Computed values

formula & space group & method & result \\
\hline
CaPt4Be4 & I4/mmm & r²SCAN & atomic volume 13.8 Å³/atom \\
Cs2LiScCl6 & #225 & r2SCAN+rVV10 & energy change on hydrolysis to give HCl 0.31 eV per H₂O \\